{"formula": "*Ru(CH2CHCHCH2) → *Ru + *CH2CHCHCH2 on Ru(10-15)", "xc": "harmonic transition-state theory on r²SCAN+rVV10//rev-vdW-DF2", "remark": "the same calculation in rev-vdW-DF2 missed its lab check on barriers", "log₁₀ of the forward rate constant kf (s⁻¹) at 200 °C": 3.0, "log₁₀ of the forward rate constant kf (s⁻¹) at 300 °C": 4.8, "log₁₀ of the forward rate constant kf (s⁻¹) at 400 °C": 6.0, "log10 of the reverse rate coefficient in s⁻¹ per surface site at 300 °C, for unit coverages of the reacting species": 3.7}